- BF3 + bare siloxane-terminated α-quartz SiO2(0001) system, coverage 0.70 per nm², intact: r2SCAN+rVV10 in VASP (remark: not checked against measurements) adsorbate binding energy E_b (more negative = stronger binding) -0.31 eV
- monoclinic-phase (001) HfO2 on top of a-SiO2, O atom (bonded to 2 Si at 1.69 to 1.70 Å and 1 Hf at 2.32 Å; 6.4 Å from the defect's centre; 0.6 Å into the amorphous SiO2 from the interface) at interstitial H (charge +1; 0.4 Å into the amorphous SiO2 from the interface) in a stack: HSE06 ΔSCF (remark: atoms' shifts narrowly missed their lab check; one small model of the interface; includes this model's interface dipole) O 1s CLS vs. the average BE in the defect-free m-HfO2 interior 2.32 eV
- amorphous In-Zn-O with In:Zn = 5:1, O atom (bonded to 4 In; 3.46 Å from the defect) at interstitial H (charge -1; as H on metal; nearest metals In at 1.9 Å, In at 1.9 Å, In at 2.1 Å, In at 3.0 Å and In at 3.2 Å): HSE06 on r2SCAN geometries (remark: such values missed their lab check; a learned potential made the glass; usually not the lowest form at this charge) NQCC C_Q for ¹⁷O -3.22 MHz
- the reaction CH3CH(CH3)NCHCNC(CH2)CH3* + O* → CH3CH(CH3)NCHCNC(CH2)CH2* + OH* on Ni(111): harmonic transition-state theory on r2SCAN+rVV10//rev-vdW-DF2 (remark: the same calculation in rev-vdW-DF2 missed its lab check on barriers; its magnetic state may differ from rev-vdW-DF2's; the barrier may be too low, as DFT didn't follow the whole path) log10 of the forward rate constant in site⁻¹ s⁻¹ at 200 °C and unit coverages 1.4, log10 of the forward rate constant in site⁻¹ s⁻¹ at 300 °C and unit coverages 3.4, log10 of the forward rate constant in site⁻¹ s⁻¹ at 400 °C and unit coverages 4.7, log10 of the reverse rate constant in s⁻¹ at 300 °C, per site at unit coverages 2.8
- aqueous silicon–hydrogen bond oxidation in the SiH(SiH3)2–H cluster model of Si with HO2⁻ as the oxidant, 1 further explicit water, etchant at 1 mol/L, multistep oxidation: B3LYP-D4/C-PCM (remark: this method missed its lab check; with so few waters the separated reactants lie too high, so the etchant seems too reactive) Gibbs free energy rise ΔG (25 °C, between the two barrier-defining points of ωB97M-V) 69.8 kJ mol⁻¹
- monoclinic HfO2 in P21/c, interstitial Au, net spin 1 μB at charge 0 and 0 μB at charge -1: HISS (remark: one charge is never the lowest (negative U); one vibration describes it poorly; the host also self-traps holes; such values missed their lab check) spectral width of the emission at T = 0 K (h⁺ capture, initial q = -1) 0.41 eV
- amorphous In-Ga-Zn-O (In:Ga:Zn = 4:1:1), O atom (bonded to 3 In and 1 Zn; 2.64 Å from the defect) at interstitial H (charge -1; as a hydroxyl; nearest metals Zn at 2.3 Å, In at 2.5 Å, In at 2.6 Å, In at 2.6 Å and In at 2.8 Å): LAK on r2SCAN geometries (remark: such values missed their lab check; a learned potential made the glass; it may ionize in a larger cell; metals trap two of the electrons, and in HSE06 such forms are almost never as stable as charge +1) NQCC C_Q for ¹⁷O 2.98 MHz
- a-InGaZnO (In:Ga:Zn = 10:1:1) with one O atom replaced by N, mean over sites: r²SCAN (remark: a learned potential made the glass; not checked against measurements, and a related check on crystals missed; the RPA puts such levels lower in energy) (+/−) level's depth below the conduction band minimum 0.27 eV